First-principles data

According to ωB97M-V/SMD//B3LYP-D4, neutral Al–Sb bond hydrolysis in Al(OH)2(H2O)–SbH2 (AlSb cluster model) in water (model with 3 extra explicit waters, bond hydrolysis in pure water) (remark: this method missed its lab check; the change with temperature is unreliable; the metal has fewer neighbors than in many solids, so may react far more easily than its film; the metal may hold too few waters; ωB97M-V's barriers on metals are below measured ones) has a Gibbs energy barrier at 80 °C (largest rise from the reactants or any minimum reached first) of 20.7 kJ/mol, a log10 of the Eyring rate per bond in s⁻¹ (80 °C, in pure water) of 9.8, a Gibbs energy barrier at 160 °C (largest rise from the reactants or any minimum reached first) of 35.2 kJ/mol and a log10 of the Eyring rate per bond in s⁻¹ (160 °C, in pure water) of 8.7.
At the DFT-r2SCAN level, Zn at the Σ11 (332)[1-10] symmetric tilt grain boundary in bcc Mo (substituting for Mo 3.8 Å from the boundary plane, one solute atom per 0.93 nm²) (remark: this method missed its lab check) shows a segregation energy from a substitutional site in bulk Mo (negative if bound) of -0.04 eV.
According to transition-state theory with Eckart tunneling on CCSD(T)//ωB97X-D3(BJ), the gas-phase addition MoO2I2 + H2 → MoH(O)(OH)I2 (remark: not checked against measurements; may be far slower at low pressure; its basis overbinds saddles with such heavy atoms, so the barrier is probably too low) has a log10 of the rate constant in cm³ molecule⁻¹ s⁻¹ (100 °C, high-pressure limit) of -35.7, a log10 of the rate constant in cm³ molecule⁻¹ s⁻¹ (200 °C, high-pressure limit) of -31.0, a log10 of the rate constant in cm³ molecule⁻¹ s⁻¹ (300 °C, high-pressure limit) of -27.7 and a log10 of the rate constant in cm³ molecule⁻¹ s⁻¹ (400 °C, high-pressure limit) of -25.4.
According to rev-vdW-DF2, the CH3NC(CH3)NCH2O adsorbate on Cu(111) has a shortest bond from adsorbate N to surface Cu of 1.95 Å, a shortest bond from adsorbate O to surface Cu of 2.00 Å, a longest C-N bond length within the adsorbate of 1.46 Å, a C-C bond length within the adsorbate of 1.51 Å and a C-O bond length within the adsorbate of 1.40 Å.